Simulation summary

CrSnGeO6 (P42nm) | r2SCAN+U | mean net atomic charge of Cr from Bader analysis: 2.13 e | mean net atomic charge of Sn from Bader analysis: 2.63 e | mean net atomic charge of Ge from Bader analysis: 2.57 e | mean net atomic charge of O from Bader analysis: -1.22 e
CaAg2P4O12 (P4/nbm, tetragonal) | r2SCAN meta-GGA | mean net atomic charge of Ag from Bader analysis: 0.76 e | mean net atomic charge of Ca from Bader analysis: 1.72 e | mean net atomic charge of P from Bader analysis: 3.86 e | mean net atomic charge of O from Bader analysis: -1.56 e
KCdSbTe3 (P21/m, monoclinic) | r2SCAN+rVV10 | mean net atomic charge of K from Bader analysis: 0.81 e | mean net atomic charge of Cd from Bader analysis: 0.53 e | mean net atomic charge of Sb from Bader analysis: 0.69 e | mean net atomic charge of Te from Bader analysis: -0.67 e
CsCl-type RbI | r2SCAN+rVV10 | mean net atomic charge of Rb from Bader analysis: 0.82 e | mean net atomic charge of I from Bader analysis: -0.82 e